{"compound": "Ge₃TiO₈", "space_group": "#71", "method": "PBEsol", "volume per atom [A^3/atom]": 9.7}
{"compound": "In₄Ga₂P₃Sb₃", "space_group": "#8", "system": "ε_biax = +0.8% in the (001) plane", "method": "PBEsol", "lattice parameter along the a axis [Å]": 14.19, "b [Å]": 4.312, "unit-cell edge length c [Å]": 12.08, "density [g/cm^3]": 5.238, "mean distance to the closest neighbouring atom [Å]": 2.538, "shortest Ga–neighbor distance in the first coordination shell [Å]": 2.397}